{"formula": "a-HfO2 with an OH site density of 6.7 sites/nm²", "case": "reaction O-H* + LaCp3 → O-La(C5H5)2* + CpH (LaCp3 = tris(cyclopentadienyl)lanthanum) at a full inhibitor layer of butanethiol (bound by BuSH + OH* → C4H9S* + H2O; 3.3 per nm²), cell footprint 1.19 nm²", "xc": "rev-vdW-DF2//r2SCAN+rVV10", "remark": "not checked against measurements; one patch of a glass that a learned potential made; the inhibitors move aside, over an unknown barrier", "energy of the transition state with respect to the separated reactants [eV]": 0.78, "activation barrier relative to the adsorbed state [eV]": 1.73, "ETS(inhibited) − ETS(uninhibited), each at its best site [eV]": 1.66, "reaction energy to the adsorbed products, relative to the separated reactants [eV]": 0.48, "overall reaction energy, separated reactants to separated products [eV]": 0.47}